First-principles data

[PBEsol on HSE06 geometries] 4H-silicon carbide, complex formed by Si-site Ge and C-site B, 4H polytype, charge +1, spin 1, on the hexagonal site of Si and the quasi-cubic site of C, about C1 symmetry, nucleus: Si with 3 C at 1.88 to 1.89 Å and 1 B at 1.93 Å, 1.93 Å from the atom with the most spin (remark: the ground state is unsure; the isotropic part lacks core polarization): isotropic ²⁹Si hyperfine coupling a = 10.8 MHz, axial ²⁹Si hyperfine coupling b (A∥ = a + 2b) = 0.26 MHz
[PBEsol on HSE06 geometries] diamond cubic silicon, interstitial Re, charge 0, spin 1/2, about D2 symmetry, nucleus: Si with 4 Si at 2.35 to 2.36 Å, 4.5 Å from the atom with the most spin, mean of 4 alike, the lower in axial coupling's size of 2 such (remark: not a gapped ground state in this method; the isotropic part lacks core polarization): isotropic ²⁹Si hyperfine coupling a = -8.86 MHz, axial ²⁹Si hyperfine coupling b (A∥ = a + 2b) = -0.29 MHz
[PBEsol on HSE06 geometries] beta-silicon nitride, complex formed by Si-site Ti and antisite Si on the N sublattice, charge +3, spin 1, on the N site with 3 Si at a mean 1.74 Å, about Cs symmetry, nucleus: Si with 3 N at 1.70 to 1.75 Å, 2.71 Å from the atom with the most spin, mean of 2 alike (remark: the isotropic part lacks core polarization): isotropic ²⁹Si hyperfine coupling a = -27.2 MHz, axial ²⁹Si hyperfine coupling b (A∥ = a + 2b) = -3.46 MHz
[DFT-HSE06] zircon-type hafnium silicate, Hf-site Co, charge -2, spin 3/2, about Cs symmetry, nucleus: Si with 4 O at 1.60 to 1.63 Å, 3.49 Å from the atom with the most spin (remark: the isotropic part lacks core polarization): isotropic ²⁹Si hyperfine coupling a = -3.02 MHz, axial ²⁹Si hyperfine coupling b (A∥ = a + 2b) = -0.53 MHz
[PBEsol on HSE06 geometries] zinc-blende Si0.5Ge0.5, Si-site Ir, an ordered alloy, charge 0, spin 1/2, about C3v symmetry, nucleus: Si with 4 Ge at 2.39 to 2.40 Å, 4.03 Å from the atom with the most spin, mean of 3 alike (remark: the isotropic part lacks core polarization): isotropic ²⁹Si hyperfine coupling a = -26.6 MHz, axial ²⁹Si hyperfine coupling b (A∥ = a + 2b) = -3.25 MHz